Task: estimate the rev-vdW-DF2 on r2SCAN+rVV10 geometries result for one In atom on free-standing monolayer 1H-MoS2 with Re in place of one Mo (remark: not checked against measurements).
Answer: penetration barrier through the sheet from the landing site 5.97 eV

Q: What does r2SCAN+rVV10 give for single Ta atom on freestanding pristine monolayer 1H-MoS2 (remark: not checked against measurements; a trap on the path costs more to leave)?
A: The penetration barrier through the sheet from the landing site is 1.88 eV.

Q: What does HSE06+rVV10 on r2SCAN+rVV10 geometries give for individual Li atom on a free-standing graphene membrane with one C vacancy, its 3 undercoordinated neighbours replaced by N (remark: not checked against measurements; leaving the opening costs more)?
A: The penetration barrier through the sheet from the landing site is 0.94 eV.

Task: estimate the RPBE on r2SCAN+rVV10 geometries result for one Mn adatom on Stone-Wales-defective free-standing graphene (remark: not checked against measurements; assumes that the spin changes freely).
Answer: penetration barrier through the sheet from the landing site 3.10 eV